Calculated properties

Calculations on TaF5 adsorbed on Si-terminated TaSi2(10-12) precovered with 7.9 Cl per nm² (1.53 nm² cell) with optB88-vdW//rev-vdW-DF2 (remark: the same calculation in rev-vdW-DF2 missed its lab check on clean surfaces; the surface itself rearranges; the layer rearranges into a lower form than its reference; may include a further rebuilding of the surface) yield a chemisorption or physisorption energy (negative if bound) of -0.59 eV. With TASK, we obtain for O_i point defect near the interface of a-SiO2 on a-InGaZnO4 (1.2 Å into the amorphous InGaZnO4 from interface 1, bonded to 1 In + 1 O at charge +2, bonded to 2 Ga + 1 In at charge -2) (remark: one site in one model; a metastable level in HSE06; the defect moves or rebonds away from this site; the same calculation in HSE06 missed its lab check) a thermodynamic charge-state transition energy (0/-1) measured from the valence band top of amorphous InGaZnO4 of 1.15 eV. With RPBE on rescaled r2SCAN geometries, we obtain for N trapped at a vacancy of C in V2AlC (P63/mmc) (N next to 6 V, including the vacancy's formation, N taken from NH3 with release of H2, removed C referred to the pure element) (remark: not checked against measurements) a solution energy E_sol excluding zero-point energy of 0.12 eV and an E_sol incl. r2SCAN ZPE of -0.28 eV. With DD-r2SCAN, we obtain for Ag on the Zn site next to a vacancy on the O sublattice in ZnO (zinc(II) oxide) (net magnetization 1 μB (q = +2), 0 μB (q = +1)) a (+2/+1) charge transition level above the VBM of 0.64 eV and a (+2/+1) charge transition level below the CBM of 2.71 eV. Calculations on an H atom (of a hydroxyl; nearest O at 1.020 and 1.54 Å; its O has In at 2.17 Å (which has 6 O), In at 2.20 Å (6 O), In at 2.44 Å (6 O)) at interstitial H (charge +1; as a hydroxyl; nearest metals In at 2.5 Å, In at 2.6 Å, In at 2.8 Å, Ga at 2.8 Å and In at 3.1 Å) in amorphous In-Ga mixed oxide with a molar In-to-Ga ratio of 2:1 with r2SCAN meta-GGA (remark: such values missed their lab check, which had only other elements; a learned potential made the glass) yield a ²H C_Q of 0.151 MHz and an asymmetry η_Q of the quadrupole coupling tensor of 0.08. Calculations on the (223) surface of Ni (Fm-3m) (unreconstructed, vicinal to (111)) with r2SCAN+rVV10 on rescaled PBEsol geometries (remark: not checked against measurements) yield a vacuum work function of 4.8 eV. Experimentally, Ni (fcc, Fm-3m) has a work function of 5.15 eV. Calculations on an O atom (neighbours Zn at 1.97 Å (which has 4 O), Zn at 1.98 Å (4 O), Zn at 2.02 Å (3 O), Zn at 2.05 Å (4 O); 3.86 Å from the defect) at an O vacancy holding one H (charge 0; as H on metal; the missing O was bonded to 1 Ga and 3 Zn; nearest metals Zn at 1.7 Å, Zn at 2.0 Å, Zn at 2.1 Å, Ga at 2.2 Å and Zn at 3.3 Å) in amorphous Ga-Zn oxide (Ga:Zn = 1:2) with HSE06 on r2SCAN geometries (remark: a learned potential made the glass; this form is never the stable one in HSE06) yield a l = 0 component of the spin population in the atom's PAW augmentation sphere of 0.004 electrons and a p-orbital spin population in the atom's PAW sphere of 0.033 electrons. With r2SCAN on r2SCAN+rVV10 geometries, we obtain for the adsorbed product of the step O-SiH2(SiH3)* + O3 → O-SiH(SiH3)(OOOH)* (earlier: Si3H8 binds at O-H and loses SiH3 as SiH4) on hydroxylated α-cristobalite SiO2(101) (single silanols, 4.9 OH/nm²) (areal coverage of 0.61 per square nanometer) (remark: the product may have lower forms) an adsorbate-induced VL shift vs. the surface before adsorption of 0.06 eV. With rev-vdW-DF2, we obtain for the reaction Rh(cod)* + O* → Rh* + cyclo[CH(O)CH2CH2CHCHCH2CH2CH]* on Rh(100) (cod: 1,5-cyclooctadiene) (remark: this method puts whole depositions too far uphill) an energy of reaction with all species adsorbed separately of 0.72 eV. Calculations on the cleavage of the In–As bond by aqueous OH⁻ in the In(OH)2(H2O)-AsH2 cluster model of InAs (microsolvated by 4 additional H2O, c(etchant) = 1 mol/L, bond hydrolysis) with B3LYP-D4/C-PCM (remark: this method missed its lab check; the metal has fewer neighbors than in many solids, so may react far more easily than its film; the metal may hold too few waters; ωB97M-V's barriers on metals are below measured ones) yield a ΔG at 25 °C from the lower to the upper of the two points defining the ωB97M-V barrier of 127.0 kJ mol⁻¹. With HSE06 hybrid DFT, we obtain for a Si dangling bond (backed by three N) with P in place of the Si near the interface of SiO2 on Si3N4 (model 2) (z = 2.3 Å into amorphous Si3N4, with z = 0 at interface 1) (remark: one site in one model; its depth differs with its charge; this method missed its lab check) an isotropic P-31 hyperfine coupling of the atom with the largest spin density, charge state -1 of 191.6 MHz. With optB88-vdW//rev-vdW-DF2, we obtain for the reaction Ru(CO)4* → Ru(CO)3* + CO* on Ru/Si-terminated CsCl-type RuSi(110) precovered with 6.2 CH3 per nm² (lateral cell area: 0.97 nm²) (remark: the same calculation in rev-vdW-DF2 missed its lab check on clean surfaces' barriers; the surface itself rearranges; the layer rearranges into a higher form than its reference, and a lower one may exist; no saddle, as the path falls straight to the products; the top lies below the separated reactants or products) a peak energy of the proposed reaction pathway with respect to the gaseous reactant of -2.67 eV.